Calculated properties

At the HSE06//r²SCAN+rVV10 level, an isolated Ag adatom on the clean p(2×2) buckled-dimer Si(100) surface (remark: the same calculation in r2SCAN+rVV10 missed its lab check on barriers) shows a hopping diffusion barrier in the easiest direction of 0.332 eV and a hopping diffusion barrier in the second easiest direction of 0.626 eV.

At the RPBE level, one adsorbed Zr atom on the bare (110) surface of RuAl (remark: the same calculation in r2SCAN+rVV10 missed its lab check on barriers) shows a hopping diffusion barrier in the easiest direction of 1.097 eV and a hopping diffusion barrier in the second easiest direction of 1.125 eV.

According to DFT (PBEsol), a single Au adatom on bare rutile TiO2(110) (remark: the same calculation in r2SCAN+rVV10 missed its lab check on barriers; depends on the slab's thickness) has a hopping diffusion barrier in the easiest direction of 0.213 eV.

According to r²SCAN+rVV10, a single Pt adatom on Mo(110) under 1.5% of biaxial tension (remark: not checked against measurements) has a hopping diffusion barrier in the easiest direction of 0.570 eV.

At the rev-vdW-DF2 level, an isolated Mn adatom on clean wurtzite ZnO(10-10) (remark: the same calculation in r2SCAN+rVV10 missed its lab check on barriers; the adatom is metastable, as it's lower once it enters or rearranges the surface) shows a hopping diffusion barrier in the easiest direction of 0.263 eV and a hopping diffusion barrier in the second easiest direction of 1.565 eV.

At the rev-vdW-DF2 level, a single Ge atom adsorbed on clean WC(0001) with W as the outermost layer (remark: the same calculation in r2SCAN+rVV10 missed its lab check on barriers) shows a hopping diffusion barrier in the easiest direction of 0.363 eV.

According to r²SCAN+rVV10, a S adatom on Ag(100) (remark: this method missed its lab check on barriers) has a hopping diffusion barrier in the easiest direction of 0.831 eV.

According to RPBE, isolated Co_ad on Cu(111) with a 1/4 ML Cl adlayer (remark: not checked against measurements; the added element's arrangement is assumed) has a hopping diffusion barrier in the easiest direction of 0.217 eV.

According to RPBE, a V adatom on Rh(100) (remark: the same calculation in r2SCAN+rVV10 missed its lab check on barriers) has a hopping diffusion barrier in the easiest direction of 0.843 eV and a barrier for exchange with a surface atom of 0.747 eV.

According to RPBE, a Ti adatom on Al(100) (remark: the same calculation in r2SCAN+rVV10 missed its lab check on barriers; functionals disagree on its spin) has a hopping diffusion barrier in the easiest direction of 0.788 eV and a barrier for exchange with a surface atom of 0.176 eV.

At the DFT (PBEsol) level, a single W adatom on the Ta_0.75Cu_0.25 top layer of Ta(110) (remark: not checked against measurements; the added element's arrangement is assumed) shows a hopping diffusion barrier in the easiest direction of 1.439 eV and a barrier for exchange with a surface atom of 0.439 eV.

According to rev-vdW-DF2, a single Ag adatom on monolayer WS2 (remark: the same calculation in r2SCAN+rVV10 missed its lab check on barriers) has a hopping diffusion barrier in the easiest direction of 0.053 eV.